Formula, Space group, System, Functional, Remark, Ionization potential (IP) [eV]
CoAlCl6, -, "neutral aluminum vacancy defect in a sheet, supercell of 32 atoms", GGA-PBEsol, doubtful, 6.91
stannite Cu2HgSiTe4, -, "(100) slab, 12.2 Å thick layer", HSE, -, 5.01
scheelite-type CsTcO4, -, "(001) slab, 7.0 Å thick layer", LDA, -, 7.27
Cs2K2HgSb2, R-3m, "(11-20) slab, 15.2 Å thick layer", HISS, -, 3.18
Ba2SiO4, P21/m, "(010) slab, 8.5 Å thick layer", r²SCAN, -, 5.45
Hf2ZrTiSe8, P2, "sheet, 2 layers", rev-vdW-DF2, -, 5.54
CdSiN2, I-42d, "(110) slab, 10.1 Å thick layer", HISS+SOC, -, 6.62
Sr2ZnNBi, P21/m, "(010) surface, 6.3 Å film", HISS, doubtful, 4.03